With r2SCAN meta-GGA, we obtain for W diffusion along the coincidence interface of Ru(0001) with Ti(0001) (matched at 16:13 surface cells, rotated by 13.9°, Ti strained by 2.2% and 2.2%) (remark: this method missed its lab check; an idealized interface; metastable, as the host can rebuild around the defect) a sum of migration energy along [2-1-10] and any defect formation energy of 3.48 eV, a sum of migration energy along [01-10] and any defect formation energy of 3.48 eV, an activation energy in the easiest direction minus the bulk value of -1.79 eV and a segregation-corrected activation energy difference, Q$_{gb}$ + E$_{seg}$ − Q$_{bulk}$ (easiest direction) of -1.91 eV.

With optB86b-vdW on r2SCAN geometries, we obtain for a Zn atom occupying a Ru lattice site in Al$_3$Ru$_2$ in I4/mmm (rich limits set by the pure elements or spontaneous vacancies, ignoring other compounds) (remark: not checked against measurements) a Zn impurity formation energy in the Ru-rich limit, referenced to bulk Zn of 1.56 eV and a Zn impurity formation energy in the Al-rich limit, referenced to bulk Zn of -0.11 eV.

Calculations on one Y atom on free-standing monolayer 1H-MoSe2 with a vacancy of one Mo and three of its Se neighbours (cut from the upper face) with RPBE on r2SCAN+rVV10 geometries (remark: not checked against measurements; assumes that the spin changes freely; leaving the opening costs more) yield a permeation barrier through the sheet from the upper side, relative to the adsorption site where the atom lands of 0.62 eV, a through-sheet diffusion barrier from below, starting at the landing site of 0.26 eV and an energy barrier for passing through the monolayer from its lowest-energy site of 0.85 eV.

Calculations on the etch step (*O)2SiF2 + SF4(g) → (*O)SiF3 + *OSF3 (SF4 breaking the Si-O back bond; once the site has reacted with 1 HF) on OH-terminated amorphous SiO$_2$ (4.1 OH nm⁻²) (at the Si that starts bonded to F at 1.57, F at 1.58, O at 1.59 and O at 1.61 Å, whose 1.61 Å bond breaks, 1.45 nm² cell) with transition-state theory on HSE06-D3(BJ)//r2SCAN+rVV10 (remark: r2SCAN+rVV10 missed its lab check on barriers; a higher saddle may lie on the way; a lower path may exist; one patch of a glass that a learned potential made; one site of one small amorphous model; the surface is metastable, as it has a lower form) yield a log10 of the forward rate per vacant site (s⁻¹) from the gas at a reactant partial pressure of 1 Torr and 25 °C of -4.8, a log10 of the forward rate per vacant site (s⁻¹) from the gas at a reactant partial pressure of 1 Torr and 250 °C of -2.6, a log10 of the forward rate per vacant site (s⁻¹) from the gas at a reactant partial pressure of 1 Torr and 600 °C of -1.2, a log10 of the rate constant in s⁻¹ for reaction from the adsorbed state at 25 °C of -2.7, a log10 of the rate constant in s⁻¹ for reaction from the adsorbed state at 250 °C of 3.2 and a log10 of the rate constant in s⁻¹ for reaction from the adsorbed state at 600 °C of 6.4.